| crystal | system | method | remark | lower limit of log10 of the uptake rate on Mo(110) over that on H-terminated cristobalite (250 °C) | lower limit of log10 of the uptake rate on Mo(110) over that on H-terminated cristobalite (400 °C) | lower limit of log10 of the uptake rate on Mo(110) over that on H-terminated cristobalite (550 °C) | upper limit of log10 of the uptake rate on Mo(110) over that on H-terminated cristobalite (250 °C) | upper limit of log10 of the uptake rate on Mo(110) over that on H-terminated cristobalite (400 °C) | upper limit of log10 of the uptake rate on Mo(110) over that on H-terminated cristobalite (550 °C) |
|---|---|---|---|---|---|---|---|---|---|
| bare Mo(110) versus α-cristobalite SiO2(101) with 4.9 Si-H per nm² | initial uptake of MoCl5 with no inhibitor, precursor at 10 Pa | transition-state theory on r²SCAN+rVV10 (no better than guessing on published processes) | this method missed its lab check on sticking probabilities; first steps on ideal surfaces, not a film's selectivity; the limits are for a further step that takes 1 s or no time; this approach missed its lab check on selectivity; uptake on Mo(110) may be too high | 9 | 8 | 7.4 | 13.2 | 11.3 | 10.1 |